Computed values

Crystal & Symmetry & System & Functional & Remark & Result \\
\hline
rhombohedral trinickel carbide & - & r2SCAN structure & PBEsol + Boltzmann transport with a constant mean free path & the same calculation in r2SCAN missed its lab check & Hall carrier density at 295 K from the absolute value of the average Hall coefficient 13.3 ×10²² cm⁻³; μ$_{H}$(295 K) per nm of mean free path 0.450 cm² V⁻¹ s⁻¹ \\
Ga$_{3}$Nb$_{2}$Hf$_{3}$ & P6$_{3}$/mcm, #193 & r2SCAN structure & LAK + Boltzmann transport with a constant mean free path & the same calculation in r2SCAN missed its lab check & Hall carrier density at 295 K from the absolute value of the average Hall coefficient 0.820 ×10²² cm⁻³; μ$_{H}$(295 K) per nm of mean free path 2.41 cm² V⁻¹ s⁻¹ \\
AlNi$_{2}$Lu$_{2}$ & Immm, #71 & r2SCAN structure, axes a < b < c & PBEsol + Boltzmann transport with a constant mean free path & the same calculation in r2SCAN missed its lab check; so anisotropic that a polycrystal's value can lie far from the mean & Hall carrier density at 295 K from the absolute value of the average Hall coefficient 7.42 ×10²² cm⁻³; μ$_{H}$(295 K) per nm of mean free path 0.634 cm² V⁻¹ s⁻¹ \\
Ga$_{2}$Mg & P6$_{3}$/mmc, #194 & r2SCAN structure & r2SCAN with spin–orbit coupling + Boltzmann transport with a constant mean free path & the same calculation in r2SCAN missed its lab check & Hall carrier density at 295 K from the absolute value of the average Hall coefficient 1.34 ×10²² cm⁻³; μ$_{H}$(295 K) per nm of mean free path 2.69 cm² V⁻¹ s⁻¹ \\
niobium tetratelluride & P4/mcc, #124 & r2SCAN structure & HSE06 + Boltzmann transport with a constant mean free path & the same calculation in r2SCAN missed its lab check; without dispersion, so weakly bound layers or chains may lie too far apart; so anisotropic that a polycrystal's value can lie far from the mean & Hall carrier density at 295 K from the absolute value of the average Hall coefficient 0.396 ×10²² cm⁻³; μ$_{H}$(295 K) per nm of mean free path 3.69 cm² V⁻¹ s⁻¹ \\
WHfSi & Pnma, #62 & r2SCAN structure, axes b < a < c & r2SCAN with spin–orbit coupling + Boltzmann transport with a constant mean free path & the same calculation in r2SCAN missed its lab check & Hall carrier density at 295 K from the absolute value of the average Hall coefficient 9.96 ×10²² cm⁻³; μ$_{H}$(295 K) per nm of mean free path 0.239 cm² V⁻¹ s⁻¹ \\
elemental barium & Cmcm, #63 & r2SCAN structure, axes a < c < b & r2SCAN + Boltzmann transport with a constant mean free path & this method missed its lab check; the structure isn't fully relaxed; the lattice has imaginary phonons at 295 K in one or more functionals & Hall carrier density at 295 K from the absolute value of the average Hall coefficient 0.542 ×10²² cm⁻³; μ$_{H}$(295 K) per nm of mean free path 3.54 cm² V⁻¹ s⁻¹ \\
CrBa$_{3}$N$_{3}$ & P6$_{3}$/m, #176 & r2SCAN structure & HSE06 + Boltzmann transport with a constant mean free path & the same calculation in r2SCAN missed its lab check; the structure isn't fully relaxed; so anisotropic that a polycrystal's value can lie far from the mean; numerically unsure, as it hardly conducts in one direction & Hall carrier density at 295 K from the absolute value of the average Hall coefficient 0.0334 ×10²² cm⁻³ \\
Cu$_{4}$Zr$_{3}$Si$_{6}$ & I4/mmm, #139 & r2SCAN structure & HSE06 + Boltzmann transport with a constant mean free path & the same calculation in r2SCAN missed its lab check; so anisotropic that a polycrystal's value can lie far from the mean & Hall carrier density at 295 K from the absolute value of the average Hall coefficient 1.23 ×10²² cm⁻³; μ$_{H}$(295 K) per nm of mean free path 2.07 cm² V⁻¹ s⁻¹ \\
Pd$_{2}$LaSi$_{2}$ & I4/mmm, #139 & r2SCAN structure & r2SCAN with spin–orbit coupling + Boltzmann transport with a constant mean free path & the same calculation in r2SCAN missed its lab check & Hall carrier density at 295 K from the absolute value of the average Hall coefficient 10.7 ×10²² cm⁻³; μ$_{H}$(295 K) per nm of mean free path 0.476 cm² V⁻¹ s⁻¹ \\
AlLa$_{3}$ & Pm$\bar{3}$m, #221 & r2SCAN structure & LAK + Boltzmann transport with a constant mean free path & the same calculation in r2SCAN missed its lab check; the lattice has imaginary phonons at 295 K in one or more functionals & Hall carrier density at 295 K from the absolute value of the average Hall coefficient 5.83 ×10²² cm⁻³; μ$_{H}$(295 K) per nm of mean free path 0.890 cm² V⁻¹ s⁻¹ \\
Ru$_{6}$ScP$_{4}$ & P$\bar{6}$m2, #187 & r2SCAN structure & LAK + Boltzmann transport with a constant mean free path & the same calculation in r2SCAN missed its lab check; so anisotropic that a polycrystal's value can lie far from the mean & Hall carrier density at 295 K from the absolute value of the average Hall coefficient 7.54 ×10²² cm⁻³; μ$_{H}$(295 K) per nm of mean free path 0.409 cm² V⁻¹ s⁻¹ \\